DFT results

According to PBEsol on HSE06 geometries, N on O's site next to interstitial Cu in alpha-Al2O3 in R-3c (charge +2, spin 1, about C1 symmetry, nucleus: Al with 5 O at 1.81 to 2.03 Å, 1 N at 1.95 Å and 1 Cu at 2.26 Å, 2.26 Å from the atom with the most spin) (remark: the isotropic part lacks core polarization) has a ²⁷Al isotropic hyperfine coupling constant of -4.63 MHz and an axial part b of the aluminum-27 hyperfine interaction (A∥ = A_iso + 2b) of 0.85 MHz.
According to HSE, the Ca–Ca complex (Ca_Al–Ca_Al) in wurtzite aluminium nitride in P6_3mc (charge +1, spin 3/2, about C1 symmetry, nucleus: Al with 4 N at 1.86 to 1.90 Å, 3.92 Å from the atom with the most spin) (remark: the ground state is unsure; the isotropic part lacks core polarization) has a ²⁷Al isotropic hyperfine coupling constant of -9.34 MHz and an axial part b of the aluminum-27 hyperfine interaction (A∥ = A_iso + 2b) of 0.27 MHz.